Simulation summary

tetragonal Mg3ZnS4 in P4/mmm, tetragonal (at 6 GPa) was studied in PET-OMat-S (machine-learned potential), where its ΔH relative to R-3m equals -2.88 meV per atom.